Calculated properties

RPBE//rev-vdW-DF2 gives the reaction MoO2(acac)2* → MoO2(CH3C(O)CHC(CH2)O)(acac)* + H* on Mo(321) (acac: acetylacetonate) (remark: the barrier may be far too high, as the path may not begin at the reactant's lowest pose) a barrier height from the adsorbed reactant to the transition state of 0.42 eV.
r2SCAN meta-GGA predicts that the recoil ejection of ZnF from the surface of reconstructed amorphous InGaZnO4 with OH, plus 5.2 HF per nm² (collective outward-normal kick to ZnF including bridging ligands, 3 Zn-O, 1 Zn-F and 1 F-Zn surface bonds, Zn 3.80 Å below the highest atom, 1.16 nm² cell, 0 K) (remark: not checked against measurements; a learned potential made the glass) has a frozen-fragment dissociation energy for loss of neutral ZnF of 8.51 eV.
r2SCAN meta-GGA gives a Zn atom (bonded to 4 O; 3.16 Å from the defect) at interstitial H (charge -1; as H on metal; nearest metals Zn at 1.7 Å, Zn at 1.7 Å, Zn at 3.2 Å, Ga at 3.3 Å and Ga at 3.3 Å) in a-GaZnO (Ga:Zn = 1:1) (remark: such values missed their lab check; a learned potential made the glass; usually not the lowest form at this charge) an electric quadrupole interaction constant C_Q(⁶⁷Zn) of 16.2 MHz and a quadrupolar asymmetry of 0.88.
r²SCAN+rVV10 predicts that one Kr atom in non-crystalline Ta2O5 (at one cell's bottleneck, in a ring of 6 Ta and 6 O atoms, centred 1.27 Å from the nearest atom of the undisturbed glass, closest contact Kr to O 2.65 Å) (remark: not checked against measurements; a learned potential made the glass; bonds of the glass change) has an overall permeation barrier along the optimal minimum-energy path (MEP) through the glass, referenced to the isolated gas species of 3.84 eV, an activation energy for diffusion, from the most stable site to the top of the easiest path through the glass of 4.20 eV and a permeation-barrier zero-point correction ΔE_ZPE of 0.03 eV.
ωB97X-D3(BJ) predicts that the saddle point for the gas-phase Ta(OH)3Cl2 + H2O → Ta(OH)4Cl + HCl protonolysis reaction (S = 0 pathway) has a length of the breaking Ta–Cl bond of 2.91 Å, a Mayer bond order (MBO) of the Ta–Cl bond being broken of 0.31, a length of the breaking H–O bond of 1.56 Å, a Mayer bond order (MBO) of the H–O bond being broken of 0.17, a Ta-O distance (forming bond) of 2.03 Å and a Mayer bond order (MBO) of the Ta–O bond being formed of 0.84.
r2SCAN meta-GGA predicts that an interstitial Al atom in HfC (space group Fm-3m, cubic) has a QTAIM atomic charge q(Al) of 2.27 e, an Al magnetic moment of 0 μ_B, a relaxation volume of 18.1 Å³, a shortest aluminum-carbon distance of 1.97 Å and a shortest aluminum-hafnium distance of 2.36 Å.
harmonic transition-state theory on rev-vdW-DF2 gives N2H4* → NH2NH* + H* on Rh(211) precovered with 1.7 hfac nm⁻² (1.78 nm² cell, hfac: hexafluoroacetylacetonate) (remark: this method missed its lab check on clean surfaces' barriers; the layer has a lower arrangement that the search missed; the barrier may be too high, as the path starts above the reactants' lowest state; the layer rearranges into a higher form than its reference, and a lower one may exist; the search may have missed a lower arrangement of the layer; any barrier to entering the layer is left out) a decadic logarithm of the reactive sticking coefficient at 300 °C in the absence of blocking by the layer of 0.0.
RPBE gives Pt/W(100) (single adatom) (remark: the same calculation in r2SCAN+rVV10 missed its lab check on metal adatoms) an adatom binding energy relative to the free atom (negative = bound) of -6.157 eV.
rev-vdW-DF2 predicts that solid Al2(CH2SiMe3)4(OSiMe3)2 (CH2SiMe3 has SMILES C[Si](C)(C)[CH2-]) (molecular crystal, space group P-1, 2 formula units per primitive cell, hypothetical packing copied from the In analogue) has a density of 1.044 g/cm3.
r²SCAN on HSE06 geometries gives a complex of N substituting for O and N substituting for O in rutile SnO2 (space group P42/mnm, tetragonal) (charge +1, spin 1/2, about C1 symmetry, nucleus: Sn with 5 O at 2.03 to 2.08 Å and 1 N at 2.13 Å, 2.13 Å from the atom with the most spin) (remark: this charge is never the stable one; the isotropic part lacks core polarization) an isotropic ¹¹⁹Sn hyperfine coupling constant A_iso of 375 MHz and an A_dip(¹¹⁹Sn) (A∥ = A_iso + 2A_dip) of 9.52 MHz.
rev-vdW-DF2 gives HCOOH* dissociation to COOH* + H* on C2H5/Ru(0001) with 4.9 C2H5 species/nm² (slab area 1.02 × 10⁻¹⁴ cm² per cell) (remark: not checked against measurements; the layer has a lower arrangement that the search missed; the search may have missed a lower arrangement of the layer) a ΔE of reaction with adsorbates at infinite separation of -0.75 eV.
HSE06 ΔSCF predicts that a Ge atom (bonded to 1 Si at 2.40 Å and 2 Ge at 2.44 to 2.58 Å; 2.1 Å from the defect's centre; 6.4 Å into the Si0.5Ge0.5 from the interface) at a Si vacancy (charge 0; 4.9 Å into the Si0.5Ge0.5 from the interface) in a stack of pseudomorphic Si0.5Ge0.5 on Si(001) (remark: atoms' shifts narrowly missed their lab check; one small model of the interface) has a Ge 2p core-level shift (CLS) referenced to the same atom in the defect-free cell of -0.07 eV.
r2SCAN meta-GGA predicts that an O atom (bonded to 2 In and 2 Zn at 1.99 to 2.26 Å) in amorphous In-Zn oxide (In:Zn = 2:1) (defect-free, quenched sample 3) (remark: such values missed their lab check; a learned potential made the glass) has a ¹⁷O NMR quadrupolar coupling parameter C_Q of 1.36 MHz and a quadrupolar asymmetry of 0.27.
HSE06 ΔSCF on r²SCAN+rVV10 geometries gives a surface Ge atom (bonded to H, Si and Ge, and to N of the adsorbate; 1.6 Å below the adsorbate-free surface's top heavy atom) beside reacted NF3 (split into F2N (on Ge) and F (on Si)) on Si0.5Ge0.5(100) with every Si–Ge dimer saturated by OH (on Si) and H (on Ge), adjacent dimers in a row oppositely oriented (at a coverage of 0.82/nm²) (remark: one random arrangement of the alloy; a 3p hole stands in for the 3d one; other products may be lower) a Ge 3d5/2 binding energy (referenced to the vacuum level of the adsorbate-free surface, calibrated to one measured line) of 34.27 eV and a binding energy offset of the germanium 3d5/2 photoemission peak from the substrate's own peak of 0.85 eV.
binary-encounter-Bethe (BEB) theory on G0W0 levels//ωB97X-D3(BJ) predicts that gaseous GeCl3(dmp) (name: trichloro(3-dimethylaminopropyl)germane) (remark: not checked against measurements) has a ⟨σ_ion v⟩ for Maxwellian electrons at kT_e = 2 eV of 6.2e-16 m³/s, a ⟨σ_ion v⟩ for Maxwellian electrons at kT_e = 3 eV of 5.6e-15 m³/s, a ⟨σ_ion v⟩ for Maxwellian electrons at kT_e = 5 eV of 3.9e-14 m³/s and a ⟨σ_ion v⟩ for Maxwellian electrons at kT_e = 10 eV of 2.1e-13 m³/s.
rev-vdW-DF2 gives the band of the antisymmetric B-H stretch of BH2 bonded to two Si (one mode per cell) at the reacting site after the step B2H6(g) → BH3* + BH3(g) (at the two atoms of one dimer (bare Si and bare Si)) on (2×1)-reconstructed Si0.25Ge0.75(001) surface terminated with hydrogen except at the reaction site (computational cell 2.5 nm² in area) (remark: the product may have lower forms) a band position (harmonic approximation) of 2540 cm-1.